Calculated properties

tetragonal LiCuAg2Cl4 (I-42m) was studied in rSCAN, where its onset energy of strong light absorption (abs. coeff. 10/μm) equals 4.656 eV, its R(589 nm) equals 9.988 %, its refractive index at 589 nm equals 1.919, its absorption index k at 589 nm equals 0.086, its refractive index at 193 nm equals 2.168 and its absorption index k at 193 nm equals 0.492. Within PBEsol, cubic BaSnO3 (Pm-3m) is found to have an onset energy of strong light absorption (abs. coeff. 10/μm) of 4.754 eV, a R(589 nm) of 15.34 %, a refractive index at 589 nm of 2.266, an absorption index k at 589 nm of 0.199, a refractive index at 193 nm of 2.492 and an absorption index k at 193 nm of 0.909. In the lab, it shows a refractive index of 2.09 (cubic perovskite, single crystal, at 600 nm). Within N12, Na3PS4 (Pmn21) is found to have an onset energy of strong light absorption (abs. coeff. 10/μm) of 4.155 eV, a R(589 nm) of 11.72 %, a refractive index at 589 nm of 2.041, an absorption index k at 589 nm of 0.000, a refractive index at 193 nm of 1.885 and an absorption index k at 193 nm of 0.866. Within M06-HF, monoclinic ScSbO4 (P21/c) is found to have an onset energy of strong light absorption (abs. coeff. 10/μm) of 12.81 eV, a R(589 nm) of 5.482 %, a refractive index at 589 nm of 1.611, an absorption index k at 589 nm of 0.000, a refractive index at 193 nm of 1.672 and an absorption index k at 193 nm of 0.000. Within RS-DDH, tetragonal K2TeCl4I2 (I4/mmm) is found to have an onset energy of strong light absorption (abs. coeff. 10/μm) of 3.615 eV, a R(589 nm) of 13.11 %, a refractive index at 589 nm of 2.135, an absorption index k at 589 nm of 0.000, a refractive index at 193 nm of 1.479 and an absorption index k at 193 nm of 0.887. KAsF4 (C2) was studied in HSE06, where its onset energy of strong light absorption (abs. coeff. 10/μm) equals 6.536 eV, its R(589 nm) equals 3.913 %, its refractive index at 589 nm equals 1.493, its absorption index k at 589 nm equals 0.000, its refractive index at 193 nm equals 1.867 and its absorption index k at 193 nm equals 0.078. A S-on-O substitution (site 1 of 2) in tetragonal YGe2TaO8 (I-4m2) (with 12.5% sulfur) was studied in TM, where its onset energy of strong light absorption (abs. coeff. 10/μm) equals 2.964 eV, its R(589 nm) equals 17.48 %, its refractive index at 589 nm equals 2.437, its absorption index k at 589 nm equals 0.000, its refractive index at 193 nm equals 2.247 and its absorption index k at 193 nm equals 1.078. monoclinic Ba4SnTe3S12 (Pm) was studied in HSEsol, where its onset energy of strong light absorption (abs. coeff. 10/μm) equals 2.469 eV. monoclinic Cu4Al2InBS8 (C2) was studied in rMS-RPBEl, where its onset energy of strong light absorption (abs. coeff. 10/μm) equals 2.658 eV, its R(589 nm) equals 24.99 %, its refractive index at 589 nm equals 2.993, its absorption index k at 589 nm equals 0.129, its refractive index at 193 nm equals 2.571 and its absorption index k at 193 nm equals 1.597. orthorhombic InGa4Sb5 (Imm2) was studied in r2SCAN+D4, where its onset energy of strong light absorption (abs. coeff. 10/μm) equals 1.547 eV, its R(589 nm) equals 42.85 %, its refractive index at 193 nm equals 0.809 and its absorption index k at 193 nm equals 2.295. Within r2SCAN, KNaAg2I4 (I222) is found to have an onset energy of strong light absorption (abs. coeff. 10/μm) of 3.393 eV, a R(589 nm) of 12.92 %, a refractive index at 589 nm of 2.122, an absorption index k at 589 nm of 0.000, a refractive index at 193 nm of 2.076 and an absorption index k at 193 nm of 1.088. monoclinic Sn4Hg2Se3Te3 (Pm) was studied in PBEsol, where its onset energy of strong light absorption (abs. coeff. 10/μm) equals 0.881 eV, its R(589 nm) equals 52.54 %, its refractive index at 589 nm equals 4.183, its absorption index k at 589 nm equals 2.897, its refractive index at 193 nm equals 1.302 and its absorption index k at 193 nm equals 1.968. orthorhombic Mg2AgGaS4 (Fmm2) was studied in mTASK, where its onset energy of strong light absorption (abs. coeff. 10/μm) equals 4.560 eV, its R(589 nm) equals 11.52 %, its refractive index at 589 nm equals 2.027, its absorption index k at 589 nm equals 0.000, its refractive index at 193 nm equals 2.220 and its absorption index k at 193 nm equals 0.661. Mg2SbAs3 (Cmc21) was studied in r2SCAN, where its onset energy of strong light absorption (abs. coeff. 10/μm) equals 1.469 eV, its R(589 nm) equals 33.23 %, its refractive index at 589 nm equals 3.267, its absorption index k at 589 nm equals 1.169, its refractive index at 193 nm equals 1.595 and its absorption index k at 193 nm equals 2.094. Within evGW0@PBEsol, orthorhombic Sb2OS2 (Cmc21) is found to have an onset energy of strong light absorption (abs. coeff. 10/μm) of 2.271 eV, a R(589 nm) of 35.34 %, a refractive index at 589 nm of 3.919, an absorption index k at 589 nm of 0.215, a refractive index at 193 nm of 1.438 and an absorption index k at 193 nm of 2.162. Experimentally, Sb2OS2 (kermesite, P-1) has a refractive index of 2.75 (at 589 nm, anisotropic crystal). monoclinic Li2Ga2Se3S (C2) was studied in PBEsol, where its onset energy of strong light absorption (abs. coeff. 10/μm) equals 2.986 eV, its R(589 nm) equals 22.59 %, its refractive index at 589 nm equals 2.812, its absorption index k at 589 nm equals 0.001, its refractive index at 193 nm equals 2.125 and its absorption index k at 193 nm equals 1.923. orthorhombic CsSr2BiO5 (Immm) was studied in GW (G₀W₀@r2SCAN), where its onset energy of strong light absorption (abs. coeff. 10/μm) equals 4.060 eV, its R(589 nm) equals 10.52 %, its refractive index at 589 nm equals 1.960, its absorption index k at 589 nm equals 0.000, its refractive index at 193 nm equals 2.255 and its absorption index k at 193 nm equals 0.172. monoclinic In2AlPSbAs (Pm) was studied in TPSSh, where its onset energy of strong light absorption (abs. coeff. 10/μm) equals 2.257 eV, its R(589 nm) equals 33.69 %, its refractive index at 589 nm equals 3.737, its absorption index k at 589 nm equals 0.323, its refractive index at 193 nm equals 1.273 and its absorption index k at 193 nm equals 2.587. Within PBEsol, Zn4SSe3 (Cm) is found to have an onset energy of strong light absorption (abs. coeff. 10/μm) of 2.955 eV, a R(589 nm) of 24.97 %, a refractive index at 589 nm of 2.975, an absorption index k at 589 nm of 0.245, a refractive index at 193 nm of 1.670 and an absorption index k at 193 nm of 2.117. rhombohedral SnGeO3 (R-3) was studied in LAK, where its onset energy of strong light absorption (abs. coeff. 10/μm) equals 3.567 eV, its R(589 nm) equals 13.00 %, its refractive index at 589 nm equals 2.127, its absorption index k at 589 nm equals 0.000, its refractive index at 193 nm equals 1.756 and its absorption index k at 193 nm equals 0.720. Within PBEsol, triclinic Ag2CdSnTe2SSe (P1) is found to have an onset energy of strong light absorption (abs. coeff. 10/μm) of 1.091 eV, a R(589 nm) of 27.87 %, a refractive index at 589 nm of 2.953, an absorption index k at 589 nm of 0.866, a refractive index at 193 nm of 1.579 and an absorption index k at 193 nm of 2.025. Within LC-ωPBE, orthorhombic AgSbSe (Pnma) is found to have an onset energy of strong light absorption (abs. coeff. 10/μm) of 5.400 eV, a R(589 nm) of 16.99 %, a refractive index at 589 nm of 2.402, an absorption index k at 589 nm of 0.000, a refractive index at 193 nm of 3.209 and an absorption index k at 193 nm of 0.921. chalcopyrite ZnSiAs2 (I-42d) was studied in PBEsol, where its onset energy of strong light absorption (abs. coeff. 10/μm) equals 1.952 eV, its R(589 nm) equals 45.06 %, its refractive index at 589 nm equals 4.899, its absorption index k at 589 nm equals 0.932, its refractive index at 193 nm equals 1.227 and its absorption index k at 193 nm equals 2.590. Experiment gives ZnSiAs2 (I-42d) a refractive index of 3.19 (chalcopyrite, at 10600 nm). LaLuW3O12 (Cc) was studied in BEEF-vdW, where its onset energy of strong light absorption (abs. coeff. 10/μm) equals 4.092 eV, its R(589 nm) equals 15.06 %, its refractive index at 589 nm equals 2.268, its absorption index k at 589 nm equals 0.000, its refractive index at 193 nm equals 2.061 and its absorption index k at 193 nm equals 0.954.